## GeO2 in P6322
DFT (PBE) results
highest Γ-point phonon frequency of the simulation cell: 1030 1/cm